First-principles data

Calculations on Fe4RuSi7 (I4/mmm) (close pair) with r2SCAN meta-GGA yield a closest separation of the Ru atom pair of 2.129 Å.

Calculations on C9Ru2Ta16 (C2/m) (close pair) with r2SCAN meta-GGA yield a closest separation of the Ru atom pair of 3.100 Å.